First-principles data

Crystal & Symmetry & Functional & Bismuth 6s occupation number per atom & Normalized first moment of the occupied Bi 6s projected density of states about the VBM [eV] & Bismuth 6p occupation number per atom & Normalized first moment of the occupied Bi 6p projected density of states about the VBM [eV] & Phosphorus 3p occupation number per atom & Normalized first moment of the occupied P 3p projected density of states about the VBM [eV] \\
\hline
strontium bismuth phosphide Sr$_{3}$BiP & Pm$\bar{3}$m, no. 221 & r²SCAN+rVV10 & 1.9 & -9.71 & 4.8 & -1.13 & 5.0 & -1.87 \\